At the r²SCAN+rVV10 level, LaPtAu [P4/nmm, no. 129] shows a formation energy from the elements of -0.97 eV per atom.
At the r²SCAN+D3 level, RbZr3I6 [P-1, no. 2] shows a formation energy from the elements of -1.09 eV per atom.
According to r²SCAN+rVV10, alpha-Cd3TeO6 has a formation energy from the elements of -1.37 eV per atom.
At the r²SCAN+U level, K2FeO3 [C2/c, no. 15] shows a formation energy from the elements of -1.60 eV per atom.
According to r²SCAN, MgPb5 [C2/m] has a formation energy from the elements of 0.00 eV per atom.
At the r²SCAN+U level, Ca3Co5O10 [C2/m, no. 12] shows a formation energy from the elements of -1.86 eV per atom.
According to r²SCAN+rVV10, MnSbS2Cl [Pnma] has a formation energy from the elements of -0.87 eV per atom.
At the r²SCAN level, La(CN2)F [P2_1/m, no. 11] shows a formation energy from the elements of -1.89 eV per atom.
At the r²SCAN level, Rh3Tl4Pb2 [I4/mcm, no. 140] shows a formation energy from the elements of -0.05 eV per atom.
According to r²SCAN, Ca2RhO4 [Pbam, no. 55] has a formation energy from the elements of -2.27 eV per atom.
According to GGA-PBE, CsBaI3 [R-3, no. 148] has a formation energy from the elements of -1.73 eV per atom.
According to r²SCAN, K2CoH7 [P3m1, no. 156] has a formation energy from the elements of -0.19 eV per atom.
According to r²SCAN+rVV10, CsAsTeO6 [P312, no. 149] has a formation energy from the elements of -1.46 eV per atom.
At the r²SCAN+rVV10 level, CrVS3 [R-3, no. 148] shows a formation energy from the elements of -1.13 eV per atom.
According to r²SCAN, KLuHgTe3 [Cmcm] has a formation energy from the elements of -1.09 eV per atom.
According to r²SCAN+rVV10, RbSbO3 [Cmmm, no. 65] has a formation energy from the elements of -1.73 eV per atom.